Computed values

* NaO2Pr [I41/amd, tetragonal], sodium self-interstitial, in the growth that favours it most: r2SCAN with HSE06 band edges (remark: further charges may be stable) formation energy in the +1 charge state with the Fermi level at the valence band maximum -2.39 eV